DFT results

LAK on r²SCAN geometries run on Ga-Zn-O in the amorphous phase (Ga:Zn at. ratio 1:5), Zn atom (bonded to 4 O; 3.63 Å from the defect) at an O vacancy holding one H (charge +1; as H on metal; the missing O was bonded to 1 Ga and 3 Zn; nearest metals Ga at 1.7 Å, Zn at 2.0 Å, Zn at 2.3 Å, Zn at 2.4 Å and Zn at 3.4 Å) (remark: such values missed their lab check; a learned potential made the glass) finished: ⁶⁷Zn quadrupole coupling constant (C_Q) = 22.0 MHz
r²SCAN with semicore states run on amorphous In-Zn oxide (In:Zn = 1:5), Zn atom (bonded to 4 O at 1.94 to 2.07 Å), defect-free, quenched sample 5 (remark: such values missed their lab check; a learned potential made the glass) finished: ⁶⁷Zn quadrupole coupling constant (C_Q) = 14.2 MHz